First-principles data

compound; symmetry; case; functional; remark; result
Pd2InGa; Cmmm; -; PBEsol; -; "near-Fermi-level density of states (DOS, window half-width ≈ 0.4 eV) 0.367 states/eV per atom; highest Γ-point phonon frequency of the simulation cell 193.2 cm-1"
PtTiNb₂S₈; P3m1; +2.4% biaxial strain in the (0001) plane; HSE06+D3(BJ); -; "near-Fermi-level density of states (DOS, window half-width ≈ 0.4 eV) 0.319 states/eV per atom; strain energy 13.51 meV per atom; average in-plane stress (tensile positive) 4.799 GPa"
ScFeCo₂C; P4/mmm; -; rev-vdW-DF2; -; "near-Fermi-level density of states (DOS, window half-width ≈ 0.4 eV) 0.672 states/eV per atom; electron spin polarization in an energy window around EF -23.81 %; largest local magnetic moment (spin contribution) 0.524 μB"
VRuPtAu; Pmmm; -; r2SCAN; doubtful; "near-Fermi-level density of states (DOS, window half-width ≈ 0.4 eV) 0.774 states/eV per atom; electron spin polarization in an energy window around EF 65.31 %; highest Γ-point phonon frequency of the simulation cell 228.7 cm-1; largest local magnetic moment (spin contribution) 1.700 μB"